Calculated properties

At the DFT-r2SCAN level, the neutral Nb vacancy (VNb) in sulvanite Cu3NbS4 (niobium-rich environment) shows an E_f of 6.2 eV.